Computed values

- Mn3VCu4O8 (C2/m): PBE+U E_f -1.5 eV atom⁻¹
- CdZnSe2 (P-4m2): AM05 E_f -0.6 eV atom⁻¹
- ScGa4InN6 (P3m1): PBEsol E_f -0.6 eV atom⁻¹
- LiLaPbP2 (Pmmm): MS2 (remark: doubtful: it includes the strain energy of another functional's geometry) E_f -0.7 eV atom⁻¹